{"formula": "bare tungsten(110)", "case": "MoO2Cl2 adsorbed on a full inhibitor layer of acetylacetone (enol) (bound by Hacac → C5H7O2* + ½ H2; 2.7 per nm²), 1.48 nm² surface unit cell", "xc": "transition-state theory on optB88-vdW//r²SCAN+rVV10", "remark": "not checked against measurements; it binds more strongly between the inhibitors; with estimated vibrations", "Arrhenius parameter Ea of molecular desorption at 400 °C [eV]": 0.54, "log10 of the molecular desorption rate constant in s⁻¹ at 250 °C": 11.2, "log10 of the molecular desorption rate constant in s⁻¹ at 400 °C": 12.4, "log10 of the molecular desorption rate constant in s⁻¹ at 550 °C": 13.1}
{"formula": "amorphous SiO2 with 4.1 OH per nm²", "case": "NH3 adsorbed on a full inhibitor layer of bis(dimethylamino)dimethylsilane (bound by SiMe2(NMe2)2 + H* → SiC4H12N* + C2H7N; 2.1 per nm²), 1.45 nm² cell", "xc": "transition-state theory on rev-vdW-DF2//r²SCAN+rVV10", "remark": "r2SCAN+rVV10 missed its lab check on layers' densities and losses; one patch of a glass that a learned potential made; the slab has a lower form", "log10 of the molecular desorption rate constant in s⁻¹ at 150 °C": 12.9}
{"formula": "O interstitial at the asymmetric 77° (9 -5 -4 -3)/(-3 8 -5 -7) grain boundary in hcp Ru", "case": "site at rank 73 of 116 in descending stability according to a machine-learned interatomic potential, solute atoms per area 1.09 nm⁻²", "xc": "PBEsol + Landauer transport", "remark": "the same calculation in r2SCAN missed its lab check on pure metals' clean boundaries", "additional specific resistance due to the solute [fΩ m²]": 0.064, "area-specific resistance [fΩ m²]": 0.770, "1 − T̄ for electrons incident from the (9 -5 -4 -3) grain (T̄ = mean transmission probability) [%]": 53.2, "1 − T̄ for electrons incident from the (-3 8 -5 -7) grain (T̄ = mean transmission probability) [%]": 56.7, "Landauer G/A [×10¹⁵ S/m²]": 0.7136}
{"formula": "the first transition state in the aqueous oxidation of the Si-H bond of Si(SiH3)(PH2)(OH)-H (a cluster model of silicon with phosphorus) by HO2⁻", "case": "3 further explicit waters, etchant at 1 mol/L, multistep oxidation; at this point: Si-O forms", "xc": "B3LYP-D4/C-PCM", "r(Si–H_leaving) [Å]": 1.509, "unsigned wavenumber of the imaginary mode [cm-1]": 82, "d(Si–O) of the forming bond [Å]": 2.348, "forming bond–leaving group bond angle [degrees]": 176}
{"formula": "gas-phase reaction Mo(CO)5 + HOSiH2OSiH2OH → MoH(OSiH2OSiH2OH)(CO)5", "case": "second reactant: a molecular model of a pair of neighbouring silanols; surface modeled: silica", "xc": "r²SCAN-D4//ωB97X-D3(BJ)", "remark": "not checked against measurements; a proton relay through the neighboring OH wasn't searched, and can be far lower", "enthalpy of the singlet transition state relative to the separated reactants at 298 K [kJ mol⁻¹]": 60.9}
{"formula": "the gas-phase dissociative electron attachment e⁻ + TaF4(NCO) → TaF3(NCO)⁻ + F", "xc": "B2GP-PLYP-D3(BJ)//ωB97X-D3(BJ)", "remark": "not checked against measurements", "thermochemical threshold Eth(0 K) [eV]": 4.00}
{"formula": "hydroxylated monoclinic HfO2(-111), with 2.3 terminal OH and 2.3 bridging OH per nm²", "case": "band of the torsion of OH bonded to Hf (one mode per cell) at the reacting site before the step (O)2HfCl2* + H2O → (O)2HfCl(OH)* + HCl (earlier: HfCl4 binds at O-H and loses Cl as HCl, then the grafted group loses Cl as HCl to another O-H), 1.3 nm² cell", "xc": "rev-vdW-DF2", "remark": "such values missed their lab check in r2SCAN+rVV10", "harmonic frequency [cm-1]": 538}
{"formula": "gas-phase reaction CrF4 → CrF3 + F", "xc": "a collision-limit estimate on r²SCAN-D4//PBE0-D3(BJ)", "remark": "not checked against measurements", "common logarithm of an upper bound on the high-pressure-limit rate constant in s⁻¹ at 200 °C": -29.2, "common logarithm of an upper bound on the high-pressure-limit rate constant in s⁻¹ at 300 °C": -21.1, "common logarithm of an upper bound on the high-pressure-limit rate constant in s⁻¹ at 400 °C": -15.3}